| formula | symmetry | case | theory | remark | result |
|---|---|---|---|---|---|
| As<sub>2</sub>Ga<sub>7</sub>Sb<sub>5</sub> | R3m | at 4 GPa | PET-OMAD-S+D3(BJ) (machine-learned potential) | without LO-TO splitting | top zone-centre optical mode 277 1/cm |
| Fe-Ir compound FeIr<sub>3</sub> | P4/mmm | biaxially strained by +0.75% in the (001) plane | BEEF-vdW | - | calculated electronic band gap 0.00 eV |
| HfMoB2 | Amm2 | - | optB88-vdW | - | calculated electronic band gap 0.00 eV |
| SSc<sub>4</sub>Te<sub>5</sub> | P-1 | - | r2SCAN | - | volume per atom 28.4 Å3/atom |